amorphous InGaZnO4 with a low mass density of 5.24 g cm⁻³, O atom (of a hydroxyl; neighbours Ga at 1.88 Å (which has 4 O), Zn at 1.93 Å (4 O); H at 1.005 Å; 1.0 Å from the defect) at interstitial H (charge +1; as a hydroxyl; nearest metals Ga at 2.5 Å, Zn at 2.5 Å, Zn at 2.9 Å, In at 3.1 Å and In at 3.4 Å), broadening of 1 eV, energy axis shifted so the ZnO peak matches experiment; r2SCAN with a full core hole (remark: such values missed their lab check; a learned potential made the glass); photon energy at which the O K-edge absorption cross section first reaches 0.25 Mb: 533.88 eV; normalized first moment of the O K-edge XAS spectrum over 528–548 eV: 539.58 eV; oxygen K-edge absorption peak energy (1st of 2 peaks): 536.6 eV; O K-edge photoabsorption peak location (no. 2 of 2): 539.8 eV